KLiAg3NBr2 (space group R3m)
functional: r²SCAN
calculated bandgap: 0.0 eV

BiSbO4 (space group Cm)
functional: HSE
calculated bandgap: 3.6 eV

SrPdH4 (space group Immm), [001], [100] shear strain component = +1.5%
functional: GGA-PBEsol
calculated bandgap: 1.2 eV

CaCo2O6 (space group P-31m), +1.5% [11-20] uniaxial strain
functional: HSE
remark: doubtful: the cells may be in different spin or electronic states, so their differences needn't come from the stated change
calculated bandgap: 0.0 eV

BeZnTe2 (space group Cm)
functional: DD-PBE0
calculated bandgap: 2.7 eV

MgHfIrRh (space group F-43m)
functional: HSE
calculated bandgap: 0.0 eV

CsLaTe2 (space group R3m), -2.4% [11-20] uniaxial strain
functional: HSE
calculated bandgap: 2.2 eV

MgCd3S4 (space group C2/m), cell parameters taken from MgCd3Se4
functional: GGA-PBEsol
calculated bandgap: 0.8 eV

Ba2InO3Br (space group P4/nmm), under biaxial strain of -2% in the (001) plane
functional: evGW@r²SCAN
calculated bandgap: 3.8 eV

OCl2 (space group I4_1/amd)
functional: HSE06+D3(BJ)
calculated bandgap: 3.0 eV

alpha-PbO (space group P4/nmm), under biaxial strain of -1.5% in the (110) plane
functional: B3PW91
calculated bandgap: 2.2 eV
lab value: unstrained PbO (α-PbO litharge, tetragonal, P4/nmm): band gap 1.92 eV

MoCrN (space group P4/nmm)
functional: GGA-PBEsol
calculated bandgap: 0.0 eV

Sb2SiO5 (space group Cmc21)
functional: CAM-B3LYP
calculated bandgap: 6.8 eV

PbCd4Se5 (space group Imm2), [100], [010] shear strain component = +3.6%
functional: HSE
calculated bandgap: 1.9 eV

In2Sc3N5 (space group C2/m)
functional: r²SCAN
calculated bandgap: 1.6 eV

CsLiI2 (space group P4/nmm)
functional: GAM
calculated bandgap: 3.1 eV

Cs2MoF5 (space group P4/mmm)
functional: GW (G0W0 from r²SCAN)
remark: not the ground state
calculated bandgap: 4.8 eV

RbNaMgO2 (space group C2/c), +3% biaxial strain in the (001) plane
functional: LDA
calculated bandgap: 2.4 eV

La2Fe2O3S2 (space group I4/mmm)
functional: optB88-vdW
calculated bandgap: 0.0 eV

Mg2Pb3S5 (space group R-3m), -1% [1-100] uniaxial strain
functional: r²SCAN+rVV10
calculated bandgap: 0.3 eV

NaBiHf2O6 (space group Imm2), -2% [001] uniaxial strain
functional: HSE
calculated bandgap: 4.2 eV

ZrPt2S3Se3 (space group P3m1)
functional: M06-SX
calculated bandgap: 0.9 eV

MgLuNi2P2 (space group P-3m1)
functional: PBEsol+DMFT
calculated bandgap: 0.0 eV

Li2CdSiSe4 (space group I-4)
functional: HSE
calculated bandgap: 3.4 eV